DFT results

| crystal | symmetry | case | functional | remark | result |
|---|---|---|---|---|---|
| Al6BAs7 | R3m | +2.25% biaxial strain in the (0001) plane, other dimensions held | hybrid DFT (HSE06) | - | calculated E_gap 0.9 eV |
| V8Ta | I4/mmm | -0.75% biaxial strain in the (001) plane | DFT (r2SCAN) | - | average DOS within approximately ±0.2 eV of the Fermi level 1.543 states/eV per atom; E_strained − E_unstrained 1.475 meV per atom; average in-plane stress (σxx + σyy)/2 (tensile > 0) -2.133 GPa |
| hexagonal FeNb6Sb2 | P-62m | - | MACE-MPA-0 (machine-learned potential) | - | lowest q = 0 optical phonon frequency ν_opt (minus sign if imaginary) 49.76 cm⁻¹ |
| orthorhombic Zn3Cu2Ni3 | Immm | - | DFT (r2SCAN) | - | average volume per atom 12 Å³/atom |
| rhombohedral CuYO3 | R-3c | - | DFT-PBEsol | doubtful: the cell is unstable against strain in DFT | elastic stiffness coefficient c11 73.77 GPa; elastic stiffness coefficient c12 398.0 GPa; elastic stiffness coefficient c13 130.1 GPa; elastic stiffness coefficient c33 254.9 GPa; elastic stiffness coefficient c44 62.55 GPa |
| tetragonal CoMnTi6 | I4/mmm | under 6 GPa pressure | DFT-PBEsol | - | calculated E_gap 0.0 eV |
| In3Al4AsBi6 | R3m | +1.6% uniaxial strain along [0001], other dimensions held | DFT (r2SCAN) | - | E_strained − E_unstrained 2.193 meV per atom; applied uniaxial stress (σ > 0 for tension) 1.316 GPa |
| tetragonal Li10SiP2Se12 | P42mc | - | r²SCAN+D3(BJ) | - | mh* (harmonic average over directions) 2.273 m0 |
| Cd5Be2Se2Te5 | R3m | - | DFT-PBEsol | - | average volume per atom 29 Å³/atom |
| tetragonal PtHf8 | I4/mmm | - | PET-MAD-S 1.6 (machine-learned potential) | without LO-TO splitting | highest optical phonon frequency at Γ 145 cm⁻¹ |
| hexagonal GaFe3C2 | P63/mmc | - | DFT-PBEsol | - | total magnetic moment per atom 0.4 μB per atom |
| chalcopyrite GaAgSe2 | - | - | DFT-PBEsol | doubtful: two programs disagree under PBEsol | optical extinction coefficient at a wavelength of 589 nm 1.037 |
| tetragonal Pt7Mn | I4/mmm | - | DFT-PBEsol | doubtful: the k-mesh, or the interpolation on it, may be too coarse | lattice parameter a 5.532 angstrom; length of lattice vector c 7.744 angstrom; mean nearest-neighbour distance 2.752 angstrom; shortest center-to-vertex distance in the Mn coordination polyhedron 2.752 angstrom; d_max from Mn to its first coordination shell 2.766 angstrom |
| trigonal Ta2MgBa3Se9 | P-3m1 | - | MACE-MPA-0 (machine-learned potential) | without LO-TO splitting | highest optical phonon frequency at Γ 267 cm⁻¹ |
| hexagonal NbKS2 | P-6m2 | - | vdW-DF-C09 | - | effective mass of electrons 0.84 m0 |
| Ag5Pt4Ni | Pmmm | - | HSEsol | - | total magnetic moment per atom 0.1 μB per atom |